Calculated properties

HSE06 on r2SCAN geometries run on amorphous InGaZnO4 with a low mass density of 5.24 g cm⁻³, nearest metal to an H on metal at an O vacancy holding two H (charge +2) (remark: such values missed their lab check; a learned potential made the glass; some sites include a lasting rearrangement of the glass) finished: arithmetic mean of the unsigned ⁷¹Ga quadrupole couplings C_Q (eQV_zz/h) at 6 such gallium sites = 14.7 MHz, minimum absolute ⁷¹Ga quadrupolar coupling constant C_Q among 6 sites where that atom is Ga = 9.8 MHz, largest magnitude of the ⁷¹Ga quadrupole coupling constant C_Q over 6 sites where the metal is Ga = 22.7 MHz, 1σ site-to-site scatter of the unsigned ⁷¹Ga quadrupole coupling C_Q (e²qQ/h) for 6 sites where the atom in question is Ga = 5.6 MHz
HSE06 on r2SCAN geometries run on a-GaZnO (Ga:Zn = 5:1), metal with a share of the trapped electrons at an O vacancy (charge 0) (remark: such values missed their lab check; a learned potential made the glass) finished: arithmetic mean of the unsigned ⁷¹Ga quadrupole couplings C_Q (eQV_zz/h) at 14 such gallium sites = 23.8 MHz, minimum absolute ⁷¹Ga quadrupolar coupling constant C_Q among 14 sites where that atom is Ga = 12.1 MHz, largest magnitude of the ⁷¹Ga quadrupole coupling constant C_Q over 14 sites where the metal is Ga = 33.9 MHz, 1σ site-to-site scatter of the unsigned ⁷¹Ga quadrupole coupling C_Q (e²qQ/h) for 14 sites where the atom in question is Ga = 6.7 MHz, size of the quadrupole coupling C_Q of ⁷¹Ga (mean over the 11 sites where it's bonded to 3 O) = 24.1 MHz, size of the quadrupole coupling C_Q of ⁷¹Ga (mean over the 3 sites where it's bonded to 4 O) = 22.8 MHz
LAK on r2SCAN geometries run on amorphous In-Ga oxide (In:Ga = 1:1), nearest metal to an H on metal at interstitial H (charge -1) (remark: such values missed their lab check; a learned potential made the glass; some sites include a lasting rearrangement of the glass; most sites probably have a lower form) finished: arithmetic mean of the unsigned ⁷¹Ga quadrupole couplings C_Q (eQV_zz/h) at 10 such gallium sites = 18.7 MHz, minimum absolute ⁷¹Ga quadrupolar coupling constant C_Q among 10 sites where that atom is Ga = 10.2 MHz, largest magnitude of the ⁷¹Ga quadrupole coupling constant C_Q over 10 sites where the metal is Ga = 25.1 MHz, 1σ site-to-site scatter of the unsigned ⁷¹Ga quadrupole coupling C_Q (e²qQ/h) for 10 sites where the atom in question is Ga = 4.8 MHz, size of the quadrupole coupling C_Q of ⁷¹Ga (mean over the 4 sites where it's bonded to 3 O and 1 H) = 18.5 MHz, size of the quadrupole coupling C_Q of ⁷¹Ga (mean over the 5 sites where it's bonded to 4 O and 1 H) = 18.9 MHz
DFT (r2SCAN) run on a-GaZnO (Ga:Zn = 1:2), metal with a share of the trapped electrons at an O vacancy (charge 0) (remark: such values missed their lab check; a learned potential made the glass; some sites include a lasting rearrangement of the glass) finished: arithmetic mean of the unsigned ⁷¹Ga quadrupole couplings C_Q (eQV_zz/h) at 9 such gallium sites = 22.4 MHz, minimum absolute ⁷¹Ga quadrupolar coupling constant C_Q among 9 sites where that atom is Ga = 12.9 MHz, largest magnitude of the ⁷¹Ga quadrupole coupling constant C_Q over 9 sites where the metal is Ga = 29.8 MHz, 1σ site-to-site scatter of the unsigned ⁷¹Ga quadrupole coupling C_Q (e²qQ/h) for 9 sites where the atom in question is Ga = 6.5 MHz
HSE06 on r2SCAN geometries run on In-Ga-Zn oxide (amorphous, 1:3:6 metal atomic ratio), metal with a share of the trapped electrons at an O vacancy (charge 0) (remark: such values missed their lab check; a learned potential made the glass; some sites may ionize in a larger cell; some sites include a lasting rearrangement of the glass) finished: arithmetic mean of the unsigned ⁷¹Ga quadrupole couplings C_Q (eQV_zz/h) at 19 such gallium sites = 22.4 MHz, minimum absolute ⁷¹Ga quadrupolar coupling constant C_Q among 19 sites where that atom is Ga = 5.7 MHz, largest magnitude of the ⁷¹Ga quadrupole coupling constant C_Q over 19 sites where the metal is Ga = 58.2 MHz, 1σ site-to-site scatter of the unsigned ⁷¹Ga quadrupole coupling C_Q (e²qQ/h) for 19 sites where the atom in question is Ga = 11.4 MHz
HSE06 on r2SCAN geometries run on In-Ga-Zn oxide (amorphous, 3:1:2 metal atomic ratio), metal atom (of those within 4 Å) whose 1s level changes most at interstitial H (charge +1) (remark: such values missed their lab check; a learned potential made the glass; some sites aren't minima in HSE06; some sites include a lasting rearrangement of the glass) finished: arithmetic mean of the unsigned ⁷¹Ga quadrupole couplings C_Q (eQV_zz/h) at 6 such gallium sites = 17.2 MHz, minimum absolute ⁷¹Ga quadrupolar coupling constant C_Q among 6 sites where that atom is Ga = 8.6 MHz, largest magnitude of the ⁷¹Ga quadrupole coupling constant C_Q over 6 sites where the metal is Ga = 27.6 MHz, 1σ site-to-site scatter of the unsigned ⁷¹Ga quadrupole coupling C_Q (e²qQ/h) for 6 sites where the atom in question is Ga = 7.5 MHz
HSE06 on r2SCAN geometries run on amorphous In-Ga oxide (In:Ga = 1:2), metal atom (of those within 4 Å) whose 1s level changes most at interstitial H (charge +1) (remark: such values missed their lab check; a learned potential made the glass; some sites include a lasting rearrangement of the glass) finished: arithmetic mean of the unsigned ⁷¹Ga quadrupole couplings C_Q (eQV_zz/h) at 7 such gallium sites = 19.1 MHz, minimum absolute ⁷¹Ga quadrupolar coupling constant C_Q among 7 sites where that atom is Ga = 7.1 MHz, largest magnitude of the ⁷¹Ga quadrupole coupling constant C_Q over 7 sites where the metal is Ga = 29.6 MHz, 1σ site-to-site scatter of the unsigned ⁷¹Ga quadrupole coupling C_Q (e²qQ/h) for 7 sites where the atom in question is Ga = 8.2 MHz
DFT (r2SCAN) run on In-Ga-Zn oxide (amorphous, 1:2:1 metal atomic ratio), metal with a share of the trapped electrons at an O vacancy (charge 0) (remark: such values missed their lab check; a learned potential made the glass; some sites include a lasting rearrangement of the glass) finished: arithmetic mean of the unsigned ⁷¹Ga quadrupole couplings C_Q (eQV_zz/h) at 19 such gallium sites = 18.2 MHz, minimum absolute ⁷¹Ga quadrupolar coupling constant C_Q among 19 sites where that atom is Ga = 6.2 MHz, largest magnitude of the ⁷¹Ga quadrupole coupling constant C_Q over 19 sites where the metal is Ga = 27.6 MHz, 1σ site-to-site scatter of the unsigned ⁷¹Ga quadrupole coupling C_Q (e²qQ/h) for 19 sites where the atom in question is Ga = 6.2 MHz
HSE06 on r2SCAN geometries run on a-InGaO (In:Ga = 3:1), metal with a share of the trapped electrons at an O vacancy holding one H (charge -1; with two electrons trapped on metals) (remark: such values missed their lab check; a learned potential made the glass; most sites may ionize in a larger cell; most sites are probably less stable than at charge +1) finished: arithmetic mean of the unsigned ⁷¹Ga quadrupole couplings C_Q (eQV_zz/h) at 6 such gallium sites = 26.2 MHz, minimum absolute ⁷¹Ga quadrupolar coupling constant C_Q among 6 sites where that atom is Ga = 15.8 MHz, largest magnitude of the ⁷¹Ga quadrupole coupling constant C_Q over 6 sites where the metal is Ga = 36.4 MHz, 1σ site-to-site scatter of the unsigned ⁷¹Ga quadrupole coupling C_Q (e²qQ/h) for 6 sites where the atom in question is Ga = 7.5 MHz